Calculated properties

Crystal  Case  Functional  Remark  Vertical ionization energy [eV]  Adiabatic ionization energy [eV]  Vertical electron affinity [eV]  Adiabatic electron affinity [eV]  Anion vertical detachment energy [eV]
gaseous Nb(OH)2  name: dihydroxoniobium  r²SCAN-D4//ωB97X-D3(BJ)  not checked against measurements  7.39  7.34  0.16  0.20  0.18